DFT results

compound & space group & theory & result \\
\hline
SrPt2ZnSi2 & P-3m1 & r2SCAN meta-GGA & states at the Fermi level per eV per atom of its element (Sr 4d) 0.29; states at the Fermi level per eV per atom of its element (Pt 5d) 0.18; states at the Fermi level per eV per atom of its element (Zn 3d) 0.015; states at the Fermi level per eV per atom of its element (Si 3p) 0.34 \\
Y3InO6 & Cmc2_1 & r²SCAN shifted to the HSE06 gap & refractive index at 589 nm (along a) 1.97; refractive index at 589 nm (along b) 2.00; refractive index at 589 nm (along c) 2.05 \\
AgC4NH3I & P-1 & r²SCAN+rVV10 & electrons per atom (filled shells, Ag 4d) 9.9; band centre from the valence band top (filled shells, Ag 4d) -2.68 eV; electrons per atom (filled shells, C 2p) 2.6; band centre from the valence band top (filled shells, C 2p) -5.71 eV; electrons per atom (filled shells, N 2p) 3.3; band centre from the valence band top (filled shells, N 2p) -4.75 eV \\
GdMo2Al4 & I4/mmm & r2SCAN meta-GGA & reflectance (450 nm) 48 %; reflectance (550 nm) 49 %; reflectance (633 nm) 50 %; reflectance (650 nm) 52 % \\
SrPb2NpO6 & R3 & r²SCAN+U & sizes of spin moments (with spin-orbit coupling, Np) 0.99 μB; net spin moment (with spin-orbit coupling) 0.94 μB per formula unit \\
Hf3C2 & R-3m & r2SCAN meta-GGA & states at Fermi level with spin-orbit coupling 0.49 per eV per atom; cohesive energy with spin-orbit coupling 7.56 eV/atom \\
Rb2SrInSb2 & Ibam & r²SCAN+rVV10 & unscreened plasma energy of free electrons 1.90 eV; least unscreened plasma energy over polarisations 0.73 eV; lowest plasmon 0.79 eV; interband onset 0.87 eV; width of clear window above plasmon 0.08 eV; sunlight absorbed by an opaque piece 68 % \\
Cu2Ag5Au5 & C2/m & r2SCAN meta-GGA & resistivity times mean free path along worst axis 11.7 ×10⁻¹⁶ Ω m² \\